Simulation summary

CoTa3B5 (P-62m)
functional: DFT (r2SCAN)
largest atomic moment: 0.39 μB
magnetisation: 0.00 T
size of the spin polarisation at Fermi level: 0.00 %
lead of parallel spins over the best other order: -8 meV per magnetic atom